Crystal & Symmetry & System & Theory & Result \\
\hline
TiRhPdCu & Pmmm & - & PET-OMAD-S (machine-learned potential) & bulk modulus K 191 GPa \\
TlSbF4 & C2 & (001) plane strained biaxially by -2% & HSE06 hybrid DFT & longest F–X distance (X = first-shell neighbor) 2.079 Å \\